Simulation summary

- Si2Te (Cmcm): hybrid DFT (HSE06) theoretical bandgap energy 0.00 eV
- TaNi₅Al₄ (P4/mmm): HSEsol average volume per atom 11.9 Å3/atom
- MgYScHfO₆ (R3): DFT (PBEsol) isotropic shear modulus μ (Hill approximation) 72.38 GPa, Young's modulus E in the Hill approximation 187.4 GPa, elastic constant C11 278.0 GPa, elastic constant C12 135.9 GPa, elastic constant C13 87.52 GPa, elastic constant C33 216.1 GPa
- HfZrAu₄Cu₂Zn₄ (C2/m): AM05 average volume per atom 15.8 Å3/atom
- Zr8AlIn (P4/m): hybrid DFT (HSE06) average volume per atom 22.3 Å3/atom
- SnSi₅ (I-4m2), keeping the GeSi₅ lattice: GW (G₀W₀@HSE06) theoretical lowest direct bandgap 0.798 eV
- Cs₂NaInI₄ (P2/m): TPSSh theoretical bandgap energy 3.45 eV
- LuPdCuSn (F-43m): DFT (PBEsol) density of states N(E) averaged over approximately E_F ± 0.2 eV 0.333 states/eV per atom, mean carrier speed at the Fermi energy 6.461 10⁵ m/s, isotropic shear modulus μ (Hill approximation) 30.25 GPa, Young's modulus E in the Hill approximation 83.70 GPa, elastic constant C11 137.9 GPa, elastic constant C12 110.5 GPa